Calculated properties

| crystal | functional | remark | result |
|---|---|---|---|
| Sc3CoC4/6H-SiC(0001) interface | r2SCAN with HSE06 band edges | this method failed its lab check | n-SBH 1.02 eV; p-SBH 1.89 eV |
| La3S4 on Cd2SeTe(001) | r2SCAN with HSE06 band edges | this method failed its lab check | n-SBH -0.32 eV; p-SBH 1.41 eV |
| Fdd2 Ag2O3(010) on F-43m SiC(110) | r2SCAN+rVV10 | - | separation work 5.49 J/m²; shortest nearest-neighbor distance across the interface 1.25 Å; interface dipole Δ 0.98 eV |
| CoAl/InAlAs2(001) interface | r2SCAN with HSE06 band edges | this method failed a lab check: a barrier's change between two contacts on one III–V crystal; this method failed a lab check: a barrier's change between two nitrides or other such compounds on Si or Ge | n-SBH 0.50 eV; p-SBH 0.86 eV |
| I-4 Zr3Te(110) on Pna21 CdP2(100) | r2SCAN+rVV10 | - | shortest nearest-neighbor distance across the interface 2.50 Å; interface dipole Δ -0.65 eV |
| Cd(0001)–single-layer MoSi2N4 interface | r2SCAN+rVV10 with HSE06 band edges | this method failed a lab check: a barrier's change between two contacts, against spectra | n-SBH 0.065 eV; p-SBH 2.312 eV |
| P-4m2 InGaAs2(001) [zincblende (100)] on F-43m ZnSe(100), fit 2 | DFT-HSE06 | not checked against measurements | E_v(InGaAs2) - E_v(ZnSe) 0.64 eV; E_c(InGaAs2) - E_c(ZnSe) -1.12 eV |
| Ni(001)/LiTaO3(11−20) interface | r2SCAN+rVV10 | - | equilibrium interface separation d_eq 1.57 Å |